{"compound": "CsCr3S3", "space_group": "P63/m", "method": "PBE", "ΔEf [eV/atom]": -0.83}
{"compound": "NpRh2Al", "space_group": "I4/mmm, #139", "method": "r²SCAN", "ΔEf [eV/atom]": -0.74}
{"compound": "Li2Mn3O6", "space_group": "C2/m, #12", "method": "r²SCAN", "ΔEf [eV/atom]": -2.14}
{"compound": "MnFeF5", "space_group": "P321", "method": "r2SCAN+U", "ΔEf [eV/atom]": -2.68}
{"compound": "Ca4LaSbAs2", "space_group": "I4/mcm, #140", "method": "PBE", "ΔEf [eV/atom]": -1.04}
{"compound": "Hf3Ni2Ir3B2", "space_group": "Pbam, #55", "method": "r²SCAN", "ΔEf [eV/atom]": -0.72}
{"compound": "Cs2S", "space_group": "P4/nmm, #129", "method": "r2SCAN+rVV10", "ΔEf [eV/atom]": -1.24, "experiment": "Cs2S (Pnma): formation enthalpy = -360 kJ/mol (298 K)"}
{"compound": "RbPt2In2", "space_group": "I4/mmm", "system": "no spin", "method": "r²SCAN", "ΔEf [eV/atom]": -0.41}
{"compound": "ThIrSi", "space_group": "I41md", "method": "PBE", "ΔEf [eV/atom]": -1.01}
{"compound": "CaAg2Zn2", "space_group": "I4/mmm, #139", "method": "r²SCAN", "ΔEf [eV/atom]": -0.21}
{"compound": "cubic perovskite BaRuO3", "space_group": "Pm-3m", "method": "r2SCAN+rVV10", "ΔEf [eV/atom]": -2.09}
{"compound": "Eu3BN2Br3", "space_group": "R-3m", "method": "r²SCAN", "ΔEf [eV/atom]": -1.78}
{"compound": "Fr2Zn3S4", "space_group": "Ibam, #72", "method": "HSE06", "ΔEf [eV/atom]": -1.07}
{"compound": "LuZnBiO", "space_group": "P4/nmm", "method": "HSE06", "ΔEf [eV/atom]": -1.60}
{"compound": "Ca2IrN2", "space_group": "I4/mmm", "method": "r²SCAN", "ΔEf [eV/atom]": -0.81}
{"compound": "LiAlPoTe", "space_group": "I2_12_12_1, #24", "method": "HSEsol", "ΔEf [eV/atom]": -0.71}
{"compound": "CsRbNb2O6", "space_group": "Amm2, #38", "method": "r2SCAN+rVV10", "ΔEf [eV/atom]": -2.70}
{"compound": "NaSnCl3", "space_group": "R3m, #160", "method": "r²SCAN", "ΔEf [eV/atom]": -1.51}
{"compound": "NaCaAgC4", "space_group": "R3m", "method": "r²SCAN", "ΔEf [eV/atom]": 0.26}
{"compound": "ZrHg3SnTe", "space_group": "P4/nmm, #129", "method": "r²SCAN", "ΔEf [eV/atom]": -0.36}
{"compound": "Ta5Ga3C", "space_group": "P6_3/mcm, #193", "method": "PBE", "ΔEf [eV/atom]": -0.39}
{"compound": "Lu2Mg3Sn3", "space_group": "P4/mmm, #123", "method": "r²SCAN", "ΔEf [eV/atom]": -0.34}
{"compound": "Na2ZnP2O7", "space_group": "P4_2/mnm, #136", "method": "r²SCAN", "ΔEf [eV/atom]": -2.33}
{"compound": "InAl2AsP2", "space_group": "Cmc2_1, #36", "method": "HSEsol", "ΔEf [eV/atom]": -0.56}